Calculated properties

Cu (111), bare, full inhibitor layer of isopropanol (bound by iPrOH → C3H7O* + ½ H2), inhibitor coverage 3.4 nm⁻² (molecules), 1.48 nm² cell / RPBE//r2SCAN+rVV10 (remark: r2SCAN+rVV10 missed its lab check on layers' densities and losses) / average energy change of the reaction per molecule: 0.77 eV
bare Mo(110), full inhibitor layer of iodoethane (bound by EtI → C2H5* + I*), 1.54 nm² cell, 2.6 molecules per nm² / r2SCAN+rVV10 (remark: this method missed its lab check on layers' densities and losses) / average energy change of the reaction per molecule: -3.69 eV
W(110) surface covered by half a monolayer of oxygen on triply coordinated sites in a (2×1) pattern, full inhibitor layer of aniline (bound by aniline → C6H6N* + ½ H2), inhibitor coverage 3.5 nm⁻² (molecules), 1.70 nm² cell / optB88-vdW//r2SCAN+rVV10 (remark: r2SCAN+rVV10 missed its lab check on layers' densities and losses) / average energy change of the reaction per molecule: -1.34 eV
clean TiN (100) facet, full inhibitor layer of phenylphosphonic acid (bound by PhPO3H2 → PC6H6O3* + ½ H2), inhibitor coverage 4.5 nm⁻² (molecules), 1.78 nm² cell / RPBE//r2SCAN+rVV10 (remark: r2SCAN+rVV10 missed its lab check on layers' densities and losses; its electronic state is in doubt) / average energy change of the reaction per molecule: -1.03 eV